Calculated properties

When Li12Bi3Sb (Pm-3m) is calculated with PBEsol, the directionally averaged hole effective mass (harmonic mean) is 0.229 m₀, the modulus of rigidity (Hill average) is 24.50 GPa, the Young's modulus (Voigt–Reuss–Hill average) is 58.20 GPa, the ω_max(Γ) of the simulation cell is 379.1 cm^-1, the ΔH_mix relative to Li3Sb (Fm-3m) and Li3Bi (Fm-3m) is 1.082 meV atom⁻¹ and the Poisson's ratio ν_H in the Hill approximation is 0.188. We ran r2SCAN on barium hexafluoronickelate(IV) (BaNiF6) (R-3) (remark: doubtful) and found that its directionally averaged hole effective mass (harmonic mean) is 5.605 m₀. We ran PBEsol on Cd2Zn2RhSc (Imm2) (remark: doubtful: the gap is so narrow that the bands may be inverted) and found that its directionally averaged hole effective mass (harmonic mean) is 0.147 m₀. We ran AK13 on ZnSn2O3 (P21/m) and found that its directionally averaged hole effective mass (harmonic mean) is 1.652 m₀.